Within B3PW91, HZO [Cmmm] is found to have a calculated band gap of 5.55 eV. Within DFT-LDA, Au1 Cu4 La1 [F-43m] is found to have an energy of formation of -0.26 eV/atom. Li2MgCdN2 [R3m] (on the lattice of Li2MgZnN2) was studied in CAM-B3LYP, where its calculated band gap equals 5.23 eV. Mg1 Zn2 Zr1 [P4/mmm] was studied in hybrid DFT (HSE06), where its lowest optical phonon at the zone centre (negative if imaginary) equals 127.1 cm⁻¹. Within optB88-vdW, Hf1 N6 Nb2 Zr3 [P-6m2] is found to have a calculated band gap of 0.00 eV. Within r2SCAN+rVV10, Ag1 Au1 Cu1 In1 [I-4m2] (on the lattice of PdAuAgIn) is found to have a calculated band gap of 0.00 eV. NbAuIn2 [P4/mmm] (on the lattice of NbCuIn2) was studied in DFT (r2SCAN), where its density of states within about 0.2 eV of the Fermi level equals 0.260 states/eV per atom, its mean Fermi velocity equals 5.927 10⁵ m/s, its Drude plasma energy (mean over directions) equals 4.369 eV, its Drude plasma energy (in the basal plane) equals 4.402 eV, its Drude plasma energy (along c) equals 4.303 eV and its resistivity times mean free path, ρλ (mean over directions) equals 21.00 10⁻¹⁶ Ω m². Within DFT-LDA, Ag1 B1 S2 [C2/c] is found to have an energy of formation of -0.31 eV/atom. Within r2SCAN+SOC, Ga1 Nb1 Pd1 [P-6m2] is found to have an energy of formation of -0.44 eV/atom. B2 Ba1 Co2 [I4/mmm] was studied in hybrid DFT (HSE06), where its density of states within about 0.2 eV of the Fermi level equals 0.218 states/eV per atom. Within DFT (PBEsol), C3 N2 Ti6 [C2/m] is found to have an elastic Debye temperature of 875.2 K. Within DFT (PBEsol), wurtzite gallium phosphide (at 0.5 GPa) is found to have a static permittivity of 12.2. In experiments on GaP (zinc blende, F-43m) at ambient pressure, the static permittivity is 11.11 (300 K). Within RS-DDH, S1 Se1 Zn2 [R3m] is found to have a calculated band gap of 2.63 eV. V2Pb [I4/mmm] was studied in PET-OMat-S (machine-learned potential), where its bulk modulus equals 112 GPa. Within rVV10, Sb2SSeTe [P21/m] is found to have an energy of formation of -0.24 eV/atom. Al4 As5 P3 Sb4 [Cm] was studied in r2SCAN+D3(BJ)-ATM, where its volume equals 26.1 Å³/atom. Within hybrid DFT (HSE06), zirconium monosulfide [P4/nmm] (-1.6% biaxial strain in the (110) plane) is found to have a calculated band gap of 0.00 eV. In experiments on unstrained ZrS (NaCl type, Fm-3m), the band gap is 0 eV (a metal, no gap). O4 Sc2 Zn1 [R3m] (at 12 GPa) was studied in DFT (r2SCAN) (remark: without LO-TO splitting), where its top optical phonon equals 725 cm-1. Within DFT (PBEsol), Ag1 Bi1 Ga2 Se2 [I-4m2] is found to have an energy of formation of -0.18 eV/atom. Within DFT (r2SCAN), Cl4 Cs1 F2 K1 Mn1 [I-4m2] is found to have an energy of formation of -2.14 eV/atom. Within SevenNet-l3i5 (machine-learned potential), Al2 Ti1 Zn1 [I4/mmm] is found to have a bulk modulus of 100 GPa. Within optB86b-vdW, H4 Rb4 S3 Te1 [P1] (on the lattice of K4H4TeS3) is found to have a calculated smallest direct gap of 1.216 eV. Ag1 Au1 La1 Pd1 [Pmmm] (on the lattice of LaRhPdAu) was studied in hybrid DFT (HSE06), where its calculated band gap equals 0.00 eV. beta-Cu2HgI4 [I-42m] (-3% uniaxial strain along [001]) was studied in hybrid DFT (HSE06), where its lowest optical phonon at the zone centre (negative if imaginary) equals 39.19 cm⁻¹. Within PET-OMat-S (machine-learned potential), Ga1 Pt5 [P-62m] is found to have a lowest optical phonon at the zone centre (negative if imaginary) of 23.57 cm⁻¹. Within DFT (PBEsol), Hf2 Sb3 Sn1 [P-4m2] (+0.75% biaxial strain in the (100) plane) is found to have a lowest optical phonon at the zone centre (negative if imaginary) of 61.89 cm⁻¹. TiAuIn2 [P4/mmm] (-3.6% uniaxial strain along [001]) was studied in DFT (r2SCAN), where its mean transverse strain equals 1.399 %. Within PET-OMAD-S (machine-learned potential), Ga3 Hf1 Nb3 Ti3 Zr2 [Cmm2] is found to have a transverse speed of sound in a polycrystal of 1.869 km/s and an elastic Debye temperature of 242.2 K. Ga1 Mg1 Sc2 [Fm-3m] was studied in BLYP, where its density of states within about 0.2 eV of the Fermi level equals 0.780 states/eV per atom and its mean Fermi velocity equals 2.493 10⁵ m/s. Within vdW-DF2, As1 In1 S1 [P2_1/m] (remark: doubtful: it relaxed to a cell whose proportions differ from the given one's by over 8%) is found to have an energy of formation of -0.39 eV/atom. Within r2SCAN+D3(BJ), orthorhombic bismuth sulfide (-2.4% uniaxial strain along [001], other dimensions held) (remark: without LO-TO splitting) is found to have a top optical phonon of 307 cm-1. Al3 Ti4 [I4/mmm] was studied in PET-OMat-S (machine-learned potential) (remark: without LO-TO splitting), where its top optical phonon equals 285 cm-1.